According to r2SCAN+rVV10, one Au atom on free-standing monolayer h-BN with a six-atom hole (one ring) whose 6 rim atoms each carry one H (where it lands) has a Bader charge of Au of -0.11 e, a Hirshfeld atomic spin moment, Au of 0.73 μB, a net spin moment of 1 μB, a closest Au–H distance of 1.88 Å and a closest Au–B distance of 2.31 Å.
According to r2SCAN+rVV10, Au adatom on a free-standing 1T-ZrS2 monolayer containing a single top-layer S vacancy (where it lands from below) has a Bader charge of Au of -0.47 e, a closest Au–S distance of 2.45 Å and a closest Au–Zr distance of 2.69 Å.
According to DFT-r2SCAN, interstitial Au in Mo2N (I41/amd) has a Bader charge on Au of -0.81 e, a local magnetic moment on Au of 0.0 μB, a defect relaxation volume of 23.6 Å^3, a nearest Au–Mo separation of 2.40 Å and a nearest Au–N separation of 2.84 Å.
According to DFT-r2SCAN, an added Au atom in a-TiSi (relaxed from the largest voids, mean over sites) (remark: a learned potential made the glass) has an atoms-in-molecules (AIM) charge on Au in its relaxed site of -1.51 e, a volume of the Bader basin of Au at its resting site of 21.9 Å^3, an on-site magnetic moment of gold in its relaxed configuration of 0.0 μB and a nearest-neighbor distance of Au in the relaxed structure of 2.39 Å.
At the r2SCAN+rVV10 level, one gold atom on a free-standing graphene sheet with a 21.8° tilt boundary of 5- and 7-membered carbon rings (where it lands) shows a Bader charge of Au of -0.06 e and a closest Au–C distance of 2.18 Å.
According to r2SCAN+rVV10, Au single atom on free-standing 1L 1H-MoS2 with three S column vacancies about one ring (where it lands) has a Bader charge of Au of -0.33 e, a Hirshfeld atomic spin moment, Au of 0.04 μB, a net spin moment of 1 μB and a closest Au–Mo distance of 2.65 Å.
According to r2SCAN+rVV10, one Au atom on a free-standing GaSe monolayer missing one Se atom from its upper face (where it lands from above) has a Bader charge of Au of -0.57 e, a Hirshfeld atomic spin moment, Au of 0.25 μB, a net spin moment of 1 μB and a closest Au–Ga distance of 2.46 Å.
According to r2SCAN+rVV10, a single Au atom on unsupported pristine trigonal-prismatic (1H) monolayer WSe2 at 4% equibiaxial tensile strain (where it lands) has a Bader charge of Au of -0.09 e, a Hirshfeld atomic spin moment, Au of 0.54 μB, a net spin moment of 1 μB and a closest Au–Se distance of 2.81 Å.